Computed values

| Formula | Symmetry | Case | Functional | Remark | Result | experiment |
|---|---|---|---|---|---|---|
| tetragonal Li3SbSe4 | I-42m | - | hybrid DFT (HSE06) | - | volume 25.3 Å^3/atom | - |
| rhombohedral Ag3S3SeV | R3m | - | DFT (r2SCAN) | without LO-TO splitting | highest Γ-point phonon frequency 398 cm-1 | - |
| tetragonal AlRu6Si | P4/mmm | - | PET-OMat-S (machine-learned potential) | - | ΔH_f 0.02 eV per atom | - |
| tetragonal ordered ZrIn0.5Al0.5 | P4/mmm | - | HISS | - | calculated bandgap 0.00 eV | - |
| trigonal CdHgSe3Zn | P3m1 | - | Stillinger-Weber (force field) | - | Hill shear modulus 25.54 GPa; Hill-averaged Young's modulus 66.72 GPa; single-crystal elastic constant C11 100.8 GPa; single-crystal elastic constant C12 42.33 GPa; single-crystal elastic constant C13 35.89 GPa; single-crystal elastic constant C33 89.19 GPa | - |
| HfNbN2 | P-6m2 | 1 + 1 superlattice | PET-OMat-S (machine-learned potential) | - | Debye temperature (elastic) 544.6 K | - |
| cubic Cl6Cs2GaTl | Fm-3m | - | DSH | - | calculated min. direct gap 5.298 eV | - |
| cubic OSc3Zn | Pm-3m | - | hybrid DFT (HSE06) | - | D(E) averaged from about 0.2 eV below to about 0.2 eV above E_F 0.353 states/eV per atom; Hill shear modulus 84.84 GPa; Hill-averaged Young's modulus 201.3 GPa; single-crystal elastic constant C11 217.4 GPa; single-crystal elastic constant C12 51.90 GPa; single-crystal elastic constant C44 86.28 GPa | - |
| scheelite strontium tungstate | I4_1/a | - | DFT (r2SCAN) | - | ΔH_f -2.89 eV per atom | formation enthalpy -1639.7 kJ/mol (tetragonal, 298 K) |
| orthorhombic AgLaTe2 | P2_12_12_1 | - | DFT (PBEsol) | - | B_0 41 GPa | - |
| L12 GaNi3 | - | - | DFT (r2SCAN) | - | magnetic moment 0.24 μ_B/atom | GaNi3 (Pm-3m): saturation moment per atom 0.122 μB (doped with 1 at.% Fe; printed per Fe atom, magnetization) |
| monoclinic B5N3P2 | Cm | - | HISS+SOC | - | D(E) averaged from about 0.4 eV below to about 0.4 eV above E_F 0.074 states/eV per atom | - |
| InGa3P2As2 | P3m1 | at 1 GPa | GFN1-xTB (tight binding) | without LO-TO splitting | highest Γ-point phonon frequency 361 cm-1 | - |
| hexagonal OSeTi2 | P-62m | - | vdW-DF-cx | - | D(E) averaged from about 0.4 eV below to about 0.4 eV above E_F 0.312 states/eV per atom | - |
| orthorhombic ordered In0.25Al0.75N | Amm2 | - | DFT (r2SCAN) | - | calculated min. direct gap 2.424 eV | - |
| trigonal AgCl6Cs2Rh | P-3m1 | -1% (10-10) biaxial strain | DD-RSH-CAM+SOC | - | calculated bandgap 5.02 eV | - |